r2SCAN+rVV10 predicts that a free-standing (110) slab of polar orthorhombic (Pca21) ZrO2 with 8 cation layers (bare slab, in-plane cell relaxed, areas taken before relaxation, polar axis [001]) (remark: not checked against measurements) has an average Bader charge on the cations of cation plane 1, counting inwards from the surface (mean of the two sides) of 2.59 e, an average Bader charge on the cations of cation plane 2, counting inwards from the surface (mean of the two sides) of 2.67 e, an average Bader charge on the cations of cation plane 3, counting inwards from the surface (mean of the two sides) of 2.68 e and an average Bader charge on the cations of cation plane 4, counting inwards from the surface (mean of the two sides) of 2.68 e. r2SCAN+rVV10 predicts that a free-standing (111) slab of polar orthorhombic (Pca21) HfO2 with 5 cation layers (polar c axis, 2 O replaced with F (2 F per O) on each face of a 45 Å² surface cell) (remark: not checked against measurements; it may have no barrier to the lower form; only metastable) has a mean QTAIM charge of the cations in cation plane 1 from the surface at the positive end of the polarization of 2.67 e, a mean QTAIM charge of the cations in cation plane 2 from the surface at the positive end of the polarization of 2.67 e, a mean QTAIM charge of the cations in cation plane 3 from the surface at the positive end of the polarization of 2.66 e, a mean QTAIM charge of the cations in cation plane 4 from the surface at the positive end of the polarization of 2.67 e and a mean QTAIM charge of the cations in cation plane 5 from the surface at the positive end of the polarization of 2.69 e.